Simulation summary

| Formula | Case | Functional | Remark | Log10 of the uptake rate on oxidised Co over that on HfO2 (250 °C) | Log10 of the uptake rate on oxidised Co over that on HfO2 (400 °C) | Log10 of the uptake rate on oxidised Co over that on HfO2 (550 °C) |
|---|---|---|---|---|---|---|
| wurtzite CoO(0001) with 5.7 bridging OH per nm² (a model of cobalt's native oxide) versus amorphous HfO2 with 6.7 OH per nm² | initial uptake of MoO2Cl2 with no inhibitor, precursor gas at 10 Pa | transition-state theory on optB88-vdW//r2SCAN+rVV10 (no better than guessing on published processes) | r2SCAN+rVV10 missed its lab check on sticking probabilities; first steps on ideal surfaces, not a film's selectivity; one patch of a glass that a learned potential made; this approach missed its lab check on selectivity; this method nearly closes the oxide's gap; uptake on oxidised Co may be too high | 0.0 | 0.0 | 0.1 |